Computed values

amorphous-phase InGaZnO4, In atom (bonded to 5 O; 3.42 Å from the defect) at interstitial H (charge -1; as H on metal; nearest metals Zn at 1.7 Å, Ga at 1.8 Å, Zn at 2.7 Å, Ga at 2.9 Å and Zn at 3.0 Å); HSE06 on r2SCAN geometries (remark: such values missed their lab check, which had only other elements; a learned potential made the glass; usually not the lowest form at this charge); quadrupole coupling C_Q of ¹¹⁵In -168 MHz